Calculations on the band of the C-H stretch of CH2 bonded to two C (the lower in wavenumber of 2 such; one mode per cell) at the reacting site after the step Ru(chd)(CO)3 → Ru(chd)(CO)2* + CO (chd = 1,3-cyclohexadiene) on α-cristobalite SiO2(101) surface with 4.9 single silanol groups per nm² (cell area 1.6 nm²) with rev-vdW-DF2 (remark: the product may have lower forms) yield a mean length of the bonds involved in the stretch of 1.107 Å.